Computed values

V3Ru [Cmcm] by r2SCAN meta-GGA => calculated band gap 0.00 eV
V2BeO6 [No. 5], neutral v_O defect (site 1 of 3), periodic cell with 36 atoms by r2SCAN+D3(BJ)-ATM (remark: doubtful) => calculated widest gap near the Fermi level 1.356 eV
Al3PdIr2Zr3 [No. 189] by TM => reflectance at 589 nm 59.27 %, refractive index at 589 nm 3.775, extinction coefficient at 589 nm 3.778, refractive index at 193 nm 1.274, extinction coefficient at 193 nm 2.142
LaMg4Ca3 [No. 123], neutral Ca_i defect, supercell size: 32 atoms, reference: pure elements by HSE06 hybrid DFT (remark: doubtful: it includes the strain energy of another functional's geometry) => formation energy 2.33 eV
RhMn5 (10-10) [No. 189], 3.8 Å thick film by DFT-LDA (remark: doubtful: the cells may differ in a second way, such as a distortion that only some of them made, so their differences needn't come from the stated change) => density of states within about 0.2 eV of the Fermi level 1.279 states/eV per atom, spin polarisation near the Fermi level 23.80 %, largest spin moment on one atom 3.672 μB
W3Ti (0001) [No. 166], 3.7 Å thick film by DFT (PBEsol) (remark: doubtful) => density of states within about 0.2 eV of the Fermi level 0.935 states/eV per atom
ZnCd5S6 [No. 6] by HSE06 hybrid DFT => calculated widest gap near the Fermi level 2.208 eV, calculated gap between filled and empty levels 2.208 eV
Cd5ZnS2Te4 [P1], Sb substituting for Te (site 3 of 4), 1 in 8 by DFT (PBEsol) => substitution energy 1.42 eV
In3AlP4 [No. 64] by r2SCAN meta-GGA => formation energy -0.08 eV per atom
Au4Cd4Ba3 [No. 71] by r2SCAN meta-GGA => density of states within about 0.4 eV of the Fermi level 0.488 states/eV per atom
Ga4V2Ca (101) [No. 139], 8.1 Å thick film by HSE06 hybrid DFT => density of states within about 0.2 eV of the Fermi level 0.380 states/eV per atom
UNa4O5 (001) [No. 87], 9.2 Å thick film by DFT (PBEsol) => calculated smallest direct gap 1.945 eV
Sc2C (10-10) [No. 164], 14.2 Å thick film by DFT (PBEsol) => density of states within about 0.2 eV of the Fermi level 0.979 states/eV per atom
Ti2NbCo8Al [Fmmm] by DFT (PBEsol) => mean distance from Nb to its 12 nearest neighbours 2.561 Å
Sc4GeS2 [P21/m], Al substituting for Ge, 1 in 4 by MACE-MPA-0 (machine-learned potential) => substitution energy 1.21 eV
IrZrP (100) [No. 62], 16.2 Å thick film by HSE06 hybrid DFT => density of states within about 0.2 eV of the Fermi level 0.139 states/eV per atom